First-principles data

Zr(CH3O)(MeCp)2(CH3) adsorbed on Si-terminated ZrSi2(021) (axes c < a < b) by rev-vdW-DF2 => C-O bond length within the adsorbate 1.41 Å
indium phosphide, P vacancy defect complexed with Sn substituting for In, net charge +1, electron spin 1/2, roughly Cs local symmetry by PBEsol on HSE06 geometries (remark: this charge is never the stable one) => net spin on all the In atoms 0.48 electrons, net spin on all the P atoms 0.42 electrons, net spin on all the Sn atoms 0.11 electrons
HfF₄(100), ligand transfer F* + SiBr4 → Br* + SiFBr3, which hands Br to a top Hf atom (originally bonded to 6 F), simulation cell with a 1.52 nm² cross-section parallel to the surface by RPBE//r2SCAN+rVV10 (remark: not checked against measurements; the product has a lower form) => reaction energy (from the most strongly bound state found to the separated products) -0.25 eV
silicon [#227], Cr interstitial at the vacancy-type Frank partial, Burgers vector 1/3⟨111⟩, line along ⟨110⟩, fault plane (111), core structure: 5/7 ring, with every atom fourfold, one defect per 15.4 Å of line by r2SCAN (remark: this method missed its lab check) => binding energy to the dislocation (positive if they attract, Fermi level 0.15 eV above the valence band) 0.52 eV, binding energy to the dislocation (positive if they attract, Fermi level 0.54 eV above the valence band) 0.73 eV
rhodium [#225], adsorbed C* on the (111) facet, one carbon atom per 8.0 Å of close-packed B ledge (triangular microfacet), attached to 1 Rh at the ledge's edge, 1 in the terrace and 2 at the ledge's foot, on an unreconstructed (332) vicinal face with 12.3 Å terraces by RPBE on rescaled PBEsol geometries (remark: not checked against measurements; a single point with large forces left, so relaxing it would change the energy) => energy relative to its best terrace site -0.26 eV
4H-silicon carbide, N substituting for C complexed with Be substituting for Si, 4H polytype, charge 0, spin 1/2, on the hexagonal site of C and the hexagonal site of Si, about Cs symmetry, nucleus: C with 4 Si at 1.88 to 1.89 Å, 2.98 Å from the atom with the most spin by PBEsol on HSE06 geometries => isotropic ¹³C hyperfine coupling a 5.45 MHz, axial ¹³C hyperfine coupling b (A∥ = a + 2b) 4.22 MHz, net spin on the atom (in its Voronoi cell) 0.039 electrons
Mo3Al [Pm-3n], B trapped at a vacancy of Al, B next to 12 Mo, including the vacancy's formation, B taken from B2H6 with release of H2, removed Al referred to the pure element by RPBE on rescaled r2SCAN geometries (remark: not checked against measurements) => solution energy (without zero-point energy) 1.90 eV, solution energy (with zero-point energy from r2SCAN) 1.52 eV
Ru2Al3 [I4/mmm], Zr migration by the vacancy mechanism, on Al's site, paired with a vacancy of Al, rich limits set by the pure elements or spontaneous vacancies, ignoring other compounds by r2SCAN (remark: this method missed its lab check; a lower, disordered structure isn't counted; an upper bound; diffusion in real samples may be far faster) => activation energy of diffusion with equilibrium vacancies (Ru-rich) 3.47 eV, activation energy of diffusion with equilibrium vacancies (Al-rich) 4.74 eV